{"formula": "triclinic N₂IBrCl₂", "sg": "P-1", "xc": "PET-OMat-S+D3(BJ) (machine-learned potential)", "formation energy per atom [eV/atom]": -0.38}
{"formula": "tetragonal Ga₄SnAs₂Se", "sg": "I-42m", "xc": "GGA-PBEsol", "bulk modulus K [GPa]": 57}
{"formula": "rhombohedral CsPbCl₃", "sg": "R-3c", "xc": "HSE06", "calculated band-gap energy [eV]": 3.13}
{"formula": "tetragonal Hf₂TiCN₂", "sg": "I4/mmm", "xc": "r²SCAN", "density of states N(E) averaged over approximately EF ± 0.2 eV [states/eV per atom]": 0.262}